First-principles data

D024 TiPt3 (P63/mmc), Re substituting for Pt (site 1 of 2), 1 in 24; DFT-PBEsol (remark: doubtful: the average over energy may be far from the value at the Fermi level itself, and can even change the other way); near-Fermi-level density of states (DOS, window half-width ≈ 0.4 eV) 0.511 states/eV per atom
orthorhombic GeAl$_{2}$O$_{4}$ (#40), neutral Ge vacancy ($\mathrm{V_{Ge}}$), 42-atom host supercell, chemical potentials taken from the elemental phases; DFT (LDA) (remark: doubtful: it includes the strain energy of another functional's geometry); formation enthalpy 5.08 eV
hexagonal ZrFeSb (#186); DFT-PBEsol; compression modulus 138 GPa
rhombohedral Mg$_{8}$Ag$_{6}$Sn(11-20) surface (#148), thickness t = 8.0 Å; optPBE-vdW (remark: doubtful: it includes the strain energy of another functional's geometry); surface energy σ 0.79 J/m2
tetragonal LaOBr(101) surface (#129), thickness t = 14.3 Å; DFT-PBEsol; surface energy σ 0.82 J/m2
triclinic MgZn2CdSSeTe2 (No. 1); DFT-PBEsol; electron effective mass 0.12 m₀
rhombohedral Hf$_{3}$NbAl$_{8}$ (#160), neutral Nb antisite on the Al site ($\mathrm{Nb_{Al}}$) (site 2 of 4), 48-atom host supercell, chemical potentials taken from the elemental phases; PET-OMAD-S (machine-learned potential); formation enthalpy 0.43 eV
pyrite-type GeN2 (Pa-3), P substituting for N, 1 in 16; hybrid DFT (HSE06) (remark: doubtful: it includes the strain energy of another functional's geometry); ΔE$_{sub}$ 2.51 eV